DFT results

1. Y2ScN3 (P-3m1): the Bethe-Salpeter equation for an X-ray absorption spectrum (on r2SCAN's bands) (remark: at one of N's 2 sites) cross-section at the first peak of the N K edge by the Bethe-Salpeter equation 1.69 Mb
2. Sc2(CN2)3 (R-3c): the Bethe-Salpeter equation for an X-ray absorption spectrum (on r2SCAN's bands) cross-section at the first peak of the N K edge by the Bethe-Salpeter equation 2.57 Mb
3. Th3P2N2 (No. 166): the Bethe-Salpeter equation for an X-ray absorption spectrum (on r2SCAN's bands) cross-section at the first peak of the N K edge by the Bethe-Salpeter equation 1.21 Mb
4. β-trisilicon tetranitride (No. 176): the Bethe-Salpeter equation for an X-ray absorption spectrum (on r2SCAN's bands) (remark: at one of N's 2 sites) cross-section at the first peak of the N K edge by the Bethe-Salpeter equation 3.11 Mb
5. SrTiN2 (P4/nmm): the Bethe-Salpeter equation for an X-ray absorption spectrum (on r2SCAN's bands) (remark: at one of N's 2 sites) cross-section at the first peak of the N K edge by the Bethe-Salpeter equation 2.15 Mb
6. Hf4BaN6 (No. 63), element: N, site: N4: the Bethe-Salpeter equation for an X-ray absorption spectrum (on r2SCAN's bands) (remark: at one of N's 4 sites) cross-section at the first peak of the N K edge by the Bethe-Salpeter equation 1.44 Mb
7. ZrHf2N4 (No. 63): the Bethe-Salpeter equation for an X-ray absorption spectrum (on r2SCAN's bands) (remark: at one of N's 3 sites) cross-section at the first peak of the N K edge by the Bethe-Salpeter equation 1.70 Mb
8. Al2MgSiN4 (No. 121): the Bethe-Salpeter equation for an X-ray absorption spectrum (on r2SCAN's bands) cross-section at the first peak of the N K edge by the Bethe-Salpeter equation 2.66 Mb
9. cation-ordered wurtzite WZn3N4: the Bethe-Salpeter equation for an X-ray absorption spectrum (on r2SCAN's bands) (remark: at one of N's 3 sites) cross-section at the first peak of the N K edge by the Bethe-Salpeter equation 1.89 Mb
10. WNa3N3 (No. 9): the Bethe-Salpeter equation for an X-ray absorption spectrum (on r2SCAN's bands) (remark: at one of N's 6 sites) cross-section at the first peak of the N K edge by the Bethe-Salpeter equation 2.72 Mb
11. zinc diazide (No. 14): the Bethe-Salpeter equation for an X-ray absorption spectrum (on r2SCAN's bands) (remark: at one of N's 6 sites) cross-section at the first peak of the N K edge by the Bethe-Salpeter equation 3.57 Mb
12. CdSiN2 (Pna21): the Bethe-Salpeter equation for an X-ray absorption spectrum (on r2SCAN's bands) (remark: at one of N's 2 sites) cross-section at the first peak of the N K edge by the Bethe-Salpeter equation 1.38 Mb
13. KTl(CN)4 (I41/a): the Bethe-Salpeter equation for an X-ray absorption spectrum (on r2SCAN's bands) cross-section at the first peak of the N K edge by the Bethe-Salpeter equation 9.91 Mb
14. β-tantalum oxide nitride: the Bethe-Salpeter equation for an X-ray absorption spectrum (on r2SCAN's bands) cross-section at the first peak of the N K edge by the Bethe-Salpeter equation 1.38 Mb
15. Bi3Sr5N (No. 140): the Bethe-Salpeter equation for an X-ray absorption spectrum (on r2SCAN's bands) cross-section at the first peak of the N K edge by the Bethe-Salpeter equation 2.26 Mb
16. WNa6N4 (No. 137): the Bethe-Salpeter equation for an X-ray absorption spectrum (on r2SCAN's bands) cross-section at the first peak of the N K edge by the Bethe-Salpeter equation 2.85 Mb
17. phosphoryl nitride (No. 9): the Bethe-Salpeter equation for an X-ray absorption spectrum (on r2SCAN's bands) cross-section at the first peak of the N K edge by the Bethe-Salpeter equation 2.78 Mb
18. magnesium carbodiimide (No. 166): the Bethe-Salpeter equation for an X-ray absorption spectrum (on r2SCAN's bands) cross-section at the first peak of the N K edge by the Bethe-Salpeter equation 4.52 Mb
19. Dy2C3N6 (No. 12): the Bethe-Salpeter equation for an X-ray absorption spectrum (on r2SCAN's bands) (remark: at one of N's 3 sites) cross-section at the first peak of the N K edge by the Bethe-Salpeter equation 2.24 Mb
20. alpha-lithium nitridoborate: the Bethe-Salpeter equation for an X-ray absorption spectrum (on r2SCAN's bands) cross-section at the first peak of the N K edge by the Bethe-Salpeter equation 3.71 Mb
21. SrNH (Pnma): the Bethe-Salpeter equation for an X-ray absorption spectrum (on r2SCAN's bands) cross-section at the first peak of the N K edge by the Bethe-Salpeter equation 2.30 Mb
22. Hf3O3N2 (No. 63): the Bethe-Salpeter equation for an X-ray absorption spectrum (on r2SCAN's bands) cross-section at the first peak of the N K edge by the Bethe-Salpeter equation 2.94 Mb
23. InZn2PN4 (No. 82): the Bethe-Salpeter equation for an X-ray absorption spectrum (on r2SCAN's bands) cross-section at the first peak of the N K edge by the Bethe-Salpeter equation 1.82 Mb